Calculated properties

PbCN2 (Pnma); DFT-HSE06; calculated minimum vertical gap between the valence and conduction bands 2.88 eV; calculated electronic band gap E_g with SOC included 2.35 eV
matlockite-type PbIF; DFT-HSE06; calculated minimum vertical gap between the valence and conduction bands 2.63 eV
Sr3Fe2O5 (Immm); DFT-HSE06; calculated minimum vertical gap between the valence and conduction bands 2.28 eV
ZnMnO₃ (R3c); DFT-r2SCAN; calculated minimum vertical gap between the valence and conduction bands 1.37 eV